Computed values

PBEsol+DMFT predicts that Ti4CuNi (P4/mmm, #123) (8 GPa) has a largest lasting moment of a d shell in the paramagnet of 0.091 μB, a largest instantaneous moment of a d shell of 1.672 μB and a mass enhancement of the quasiparticles of 1.201.
SCAN gives Mn2P2O7 (P2_1/c, #14) (remark: doubtful: it includes the strain energy of another functional's geometry) an energy of formation of -2.42 eV per atom.
EAM (force field) predicts that Fe5CoPd3Pt (Pmm2, #25) has a volume of 12.9 Å³ per atom.
r2SCAN predicts that TiRuAl (Amm2, #38) (ε_[001] = -1.5%, uniaxial) has a lattice constant a of 8.039 Å, a lattice constant b of 5.247 Å, a lattice constant c of 8.686 Å, a density of 6.379 g/cm³, a mean distance to the nearest neighbour of 2.577 Å and a shortest distance from Ti to its first shell of neighbours of 2.705 Å.
r2SCAN gives Mg6Rh2Pt (P-3m1, #164) (ε_biax = -2% in the (0001) plane) a volume of 16.1 Å³ per atom.
r2SCAN gives NpAl3 (Pm-3m, #221) (remark: not the ground state) a net moment of 0.89 μB per atom.
GW (G0W0@r2SCAN) gives La2CF2 (R-3m, #166) a calculated smallest direct gap of 1.466 eV.
HSE06 predicts that delta-Ni2Si (ε_[010] = +2%, uniaxial) has a density of states within about 0.4 eV of the Fermi level of 0.270 states/eV per atom.
PBEsol gives MoAlOF2 (P4/mmm, #123) (lattice parameters set to MoInOF2 values) (remark: doubtful) a largest spin moment on one atom of 0.299 μB.
RPA@PBEsol predicts that Mn3N2 (I4/mmm, #139) (remark: doubtful: it includes the strain energy of another functional's geometry) has an energy of formation of -0.16 eV per atom. As measured, it has a formation enthalpy of -0.4233 eV/atom (tetragonal).
r2SCAN-L gives D019 MoIr3 a density of states within about 0.2 eV of the Fermi level of 0.644 states/eV per atom.
AM05 gives Ti2BN (Cmcm, #63) (+3% [010] uniaxial strain, lateral dimensions fixed) a density of states within about 0.2 eV of the Fermi level of 0.379 states/eV per atom.
TPSS gives Nb3W4Mo (P4/mmm) (-3% uniaxial strain along [110]) (remark: doubtful) a refractive index at 589 nm of 3.508.
vdW-DF gives WSiO4 (Pmm2) (Pmm2 order with 40% unlike pairs) (remark: doubtful: it includes the strain energy of another functional's geometry) an energy relative to the I41md order of -33.80 meV/atom.
HSE06 gives HfPbO4 (Cmmm, #65) (lattice parameters set to HfSnO4 values) a calculated smallest direct gap of 3.281 eV.
PBEsol gives H4NiNBr3 (P6_3, #173) an energy of formation of -0.60 eV per atom.